{"compound": "gas-phase dissociative electron attachment e⁻ + TiCp2Cl2 → TiCp2Cl + Cl⁻", "method": "ωB97M-V//ωB97X-D3(BJ)", "remark": "not checked against measurements", "thermochemical threshold energy at 0 K [eV]": -0.63}
{"compound": "gas-phase ion-pair formation e⁻ + AlMe3(AsH3) → AlMe2(AsH3)⁺ + CH3⁻ + e⁻", "method": "ωB97M-V//ωB97X-D3(BJ)", "remark": "not checked against measurements", "thermochemical threshold energy at 0 K [eV]": 8.77}
{"compound": "gas-phase dissociative electron attachment e⁻ + ZnCl2(NHMe2) → ZnCl(NHMe2)⁻ (as loosely held pieces) + Cl", "method": "PBE0-D3(BJ)//ωB97X-D3(BJ)", "remark": "not checked against measurements", "thermochemical threshold energy at 0 K [eV]": 2.94}
{"compound": "the gas-phase dissociative electron attachment e⁻ + BCl2(OtBu) → BCl2 + OtBu⁻", "method": "r2SCAN-D4//ωB97X-D3(BJ)", "remark": "not checked against measurements", "thermochemical threshold energy at 0 K [eV]": 3.75}
{"compound": "polar dissociation of [CuI]2(g) into CuI⁺ and CuI⁻ by electron impact", "method": "B2GP-PLYP-D3(BJ)//ωB97X-D3(BJ)", "remark": "not checked against measurements", "thermochemical threshold energy at 0 K [eV]": 9.93}
{"compound": "dissociative electron attachment to gas-phase SnCl₄(NH₃) yielding Cl⁻ and SnCl₃(NH₃)", "method": "B2GP-PLYP-D3(BJ)//ωB97X-D3(BJ)", "remark": "not checked against measurements", "thermochemical threshold energy at 0 K [eV]": -0.16}
{"compound": "dissociative electron capture by RuCl₃(NH₂) in the gas phase giving RuCl₃ + NH₂⁻", "method": "B2GP-PLYP-D3(BJ)//ωB97X-D3(BJ)", "remark": "not checked against measurements", "thermochemical threshold energy at 0 K [eV]": 2.04}
{"compound": "gas-phase dissociative electron attachment e⁻ + RuMe2 → RuMe⁻ + CH3", "method": "CCSD(T)//ωB97X-D3(BJ)", "remark": "not checked against measurements", "thermochemical threshold energy at 0 K [eV]": 1.49}